TaAl (C2/m) was studied in DFT (PBE) (remark: doubtful: it includes the strain energy of another functional's geometry), where its formation energy equals -0.11 eV/atom. Measurements on TaAl (phase not stated) find a formation enthalpy of -19.2 kcal/mol (298 K).
tungsten molybdenum nitride (WMo3N2) (Imm2) was studied in DFT (PBEsol) (remark: doubtful: it includes the strain energy of another functional's geometry), where its formation energy equals -0.39 eV/atom.
Within DFT (r2SCAN), Nb3W3PtAl intermetallic (R3) is found to have a formation energy of -0.18 eV/atom.
tin strontium titanium oxide (SnSrTi2O6) (Fm-3m) was studied in DFT (PBEsol), where its formation energy equals -2.79 eV/atom.
MnNiSeTe (P3m1) was studied in PET-OMat-S (machine-learned potential), where its formation energy equals -0.22 eV/atom.
Within PET-OMat-S (machine-learned potential), C14 Laves phase ZrCr2 is found to have a formation energy of -0.03 eV/atom.
Within PET-OMAD-S (machine-learned potential), lead tin cadmium selenide (PbSnCdSe3) (I4mm) is found to have a formation energy of -0.47 eV/atom.
sodium silver iodide (Na2AgI3) (P-3m1) was studied in MACE-MPA-0 (machine-learned potential), where its formation energy equals -1.03 eV/atom.
barium tungsten fluoride (BaWF6) (Fm-3m) was studied in DFT (PBEsol) (remark: doubtful: it includes the strain energy of another functional's geometry), where its formation energy equals -2.86 eV/atom.
manganese nickel tin germanide (Mn5NiSnGe) (Amm2) was studied in DFT-LDA (remark: doubtful: it includes the strain energy of another functional's geometry), where its formation energy equals 0.12 eV/atom.
Mo1 O6 S1 (P4/mmm) was studied in DFT (PBEsol) (remark: doubtful: it includes the strain energy of another functional's geometry), where its formation energy equals -1.03 eV/atom.
Within DFT (PBEsol), iridium platinum nickel silicide (Ir2PtNiSi4) (Pm) is found to have a formation energy of -0.72 eV/atom.
C3 Si5 (Cmm2) was studied in SCAN, where its formation energy equals 0.50 eV/atom.
AlTaO4 (Cmmm) was studied in MACE-MPA-0+D3(BJ) (machine-learned potential), where its formation energy equals -3.10 eV/atom.
Li2 O1 Se1 (P63mc) was studied in DFT (PBE), where its formation energy equals -1.01 eV/atom.
Within DFT (r2SCAN), ScLa2AlO6 (R3) is found to have a formation energy of -3.45 eV/atom.
lead zirconium titanium oxide (Pb3Zr2TiO9) (Amm2) was studied in DFT (r2SCAN), where its formation energy equals -2.65 eV/atom.
Within MS2, manganese arsenide (MnAs) (Pnma) (remark: doubtful: it includes the strain energy of another functional's geometry) is found to have a formation energy of -0.34 eV/atom. In the lab, MnAs (NiAs type, P63/mmc) shows a formation enthalpy of -57.7 kJ/mol (298 K).
cadmium indium phosphide (Cd2InP) (Cmcm) was studied in MACE-MPA-0 (machine-learned potential), where its formation energy equals 0.06 eV/atom.
cerium titanium gallium antimonide (CeTi2Ga2Sb) (P4mm) was studied in MACE-MPA-0 (machine-learned potential), where its formation energy equals -0.31 eV/atom.
Within DFT-LDA, C1 N2 Zr4 (I4/mmm) (remark: doubtful: it includes the strain energy of another functional's geometry) is found to have a formation energy of -1.70 eV/atom.
C1 Hf1 N1 Ti1 (P4/mmm) was studied in SevenNet-l3i5 (machine-learned potential), where its formation energy equals -1.33 eV/atom.
Within DFT (PBE), FeCo2Ni (C2/m) is found to have a formation energy of 0.00 eV/atom.
Within SevenNet-l3i5 (machine-learned potential), Ge1 In1 Pd2 (C222) is found to have a formation energy of -0.24 eV/atom.
Within revPBE+D3(BJ), Cd5 Se4 Te1 (I-4m2) is found to have a formation energy of -0.46 eV/atom.
Within DFT (r2SCAN), barium calcium iron hydride (BaCaFeH6) (F-43m) is found to have a formation energy of -0.51 eV/atom.
O8 Si1 Ti1 Zr2 (Cmm2) was studied in DFT-LDA (remark: doubtful: it includes the strain energy of another functional's geometry), where its formation energy equals -3.42 eV/atom.
Within PW91, Pt4AgCuIn2 intermetallic (P4/mmm) (remark: doubtful: it includes the strain energy of another functional's geometry) is found to have a formation energy of -0.27 eV/atom.
Within DFT (PBEsol), C1 N2 Ni1 Ti2 (P3m1) is found to have a formation energy of -0.83 eV/atom.
Within WC, titanium nickel silicide (TiNiSi4) (Amm2) (remark: doubtful: it includes the strain energy of another functional's geometry) is found to have a formation energy of -0.27 eV/atom.
titanium platinum palladium silicide (TiPtPd2Si4) (Pm) was studied in DFT (PBE), where its formation energy equals -0.49 eV/atom.
LiAgCo2O4 (P63/mmc) was studied in PBE+U, where its formation energy equals -1.30 eV/atom.